- OCH3-functionalized α-cristobalite SiO2(101) (4.9 groups nm⁻²), reaction SiMe3(NMe2) → SiMe3* + NMe2* (opening one of the surface's Si-O bonds; SiMe3(NMe2) = (dimethylamino)trimethylsilane), 1.63 nm² cell: optB88-vdW//r2SCAN+rVV10 (remark: not checked against measurements) adsorbed-product state energy with respect to the isolated reactants (with annealing of the surface) 1.85 eV
- amorphous Ga-Zn mixed oxide with a molar Ga-to-Zn ratio of 5:1, O atom (bonded to 2 Ga and 1 Zn; 2.77 Å from the defect) at an O vacancy holding one H (charge +1; as H on metal; the missing O was bonded to 2 Ga and 2 Zn; nearest metals Ga at 1.9 Å, Zn at 2.0 Å, Zn at 2.3 Å, Ga at 2.4 Å and Ga at 3.2 Å): r2SCAN (remark: not checked against measurements; a learned potential made the glass; without the cell's charged background, about 0.2 eV higher per unit of positive charge; with the core hole its sign may differ) initial-state ΔBE(O 1s) vs. the O mean in the defect-free film 0.54 eV, O 1s BE shift (initial state only, same atom, defective minus pristine) 0.15 eV